When P6<sub>3</sub>mc MgTe (10-10) on Cmce LaOS (110) is calculated with r²SCAN+rVV10, the W<sub>sep</sub> is 0.71 J/m^2, the minimum distance across the interface d<sub>min</sub> is 2.48 Å and the interfacial dipole energy is 2.13 eV. We ran r²SCAN+rVV10 on I-42d CdSnAs<sub>2</sub> (110) on F-43m CdSe (110) and found that its W<sub>sep</sub> is 1.07 J/m^2, its closest atomic contact across the interface is 2.58 Å and its dipole at the interface is -0.22 eV. We ran r²SCAN+rVV10 on P63/mmc Os(0001) on C2/m TaTe2(20-1) and found that its W<sub>sep</sub> is 1.69 J/m^2, its minimum distance across the interface d<sub>min</sub> is 2.64 Å and its Φ(Os) − Φ(TaTe<sub>2</sub>) is 0.45 eV. We ran r²SCAN+rVV10 on P-31m Ta<sub>2</sub>N (10-10) on P2<sub>1</sub>2<sub>1</sub>2 Pd<sub>7</sub>Se<sub>4</sub> (100) and found that its W<sub>sep</sub> is 3.60 J/m^2, its minimum distance across the interface d<sub>min</sub> is 2.46 Å and its Φ(Ta<sub>2</sub>N) − Φ(Pd<sub>7</sub>Se<sub>4</sub>) is -0.75 eV.